formula	case	theory	remark	result
clean Si$_{0.75}$Ge$_{0.25}$(001)-(2×1) surface	band of the symmetric P-H stretch of PH2 bonded to Si (one mode per cell) at the reacting site after the step PH3(g) → PH2* + H* (at the two atoms of one dimer (bare Si and bare Si)), 2.4 nm² surface cell	DFT (PBEsol)	the product may have lower forms	mean length of the bonds involved in the stretch 1.439 Å
α-quartz SiO$_2$(10$\bar{1}$0) with a vicinal OH density of 7.6 per nm²	band of the O-H stretch of hydrogen-bonded OH bonded to Si (the lower in wavenumber of 2 such; one mode per cell) at the reacting site after the step O-H* + HfCl4 → O-HfCl3* + HCl, 1.3 nm² surface cell	rev-vdW-DF2	the product may have lower forms	mean length of the bonds involved in the stretch 0.991 Å
W(110) covered by half a monolayer of O in 3-fold hollow sites with (2×1) periodicity	band of the antisymmetric W-O stretch of O bonded to Si and three W (the higher in wavenumber of 2 such; one mode per cell) at the reacting site after the step SiMe3(NMe2) → SiMe3* + NMe2*, 1.1 nm² surface cell	DFT (PBEsol)	the product may have lower forms	mean length of the bonds involved in the stretch 2.133 Å
pristine α-Al$_2$O$_3$(0001)	band of the antisymmetric Al-O stretch of O bonded to three Al and Hf (mixed with the Al-O stretch of O bonded to three Al and Hf; Hf-O stretch of O bonded to three Al and Hf; the lower in wavenumber of 2 such; one mode per cell) at the reacting site before the step HfCl3* → HfCl2* + Cl* (earlier: HfCl4 dissociates at its bond to Cl), 1.4 nm² surface cell	r²SCAN+rVV10	other bonds also changed, which the equation doesn't show	mean length of the bonds involved in the stretch 1.826 Å; Cartesian IFC between the bonded atoms in the bond direction 9.3 eV/Å²; weight of the assigned motion in the band 31 %